HSE12s gives the (001) surface of Pt6Ni5P in Immm (17.2 Å film) (remark: doubtful: the run may have ended in a false, metastable or unconverged electronic or spin state) a net moment of 0.7 μB per atom. vdW-DF-C09 gives Pd3Ni2 in C2/c, no. 15 a net moment of 0.5 μB per atom. HSE06 predicts that a (1 1 0)-oriented surface of MgFeIr2 in Fm-3m, no. 225 (8.5 Å film) has a net moment of 1.1 μB per atom. HSE06 gives a (110) thin film of LaCoPdP2 (about 8 Å thick ({100} on the underlying tetragonal axes), with Fe for the outermost Co) a net moment of 0.2 μB per atom.